DFT results

- In3Al2N2P3 [R3m, rhombohedral]: WC calculated band gap 0.00 eV
- γ-titanium monoaluminide, +0.75% [110] uniaxial strain: EAM (force field) average volume per atom 17.4 Å^3/atom
- PtP [R-3m, rhombohedral], biaxial ε∥ = -4.5%, (0001) plane: r2SCAN (0001) out-of-plane strain 16.31 %
- AuH4WNTe4 [I-4, tetragonal]: r2SCAN+D3(BJ) average volume per atom 21.2 Å^3/atom
- SrZn5Bi4 [P-3m1]: HSE06 (remark: doubtful: it includes the strain energy of another functional's geometry) E_form -0.13 eV per atom
- GaAlBi2 [P63mc, hexagonal]: rev-vdW-DF2 average volume per atom 30.1 Å^3/atom
- Zn4N [Pm-3m, cubic]: PBEsol lattice parameter a 4.102 Å, mass density 6.628 g/cm3, mean nearest-neighbour distance 2.221 Å
- TaCo4Al5 [P4/mmm, tetragonal], biaxial ε∥ = +1%, (001) plane: AM05 DOS within ~0.2 eV of EF 0.534 states/eV per atom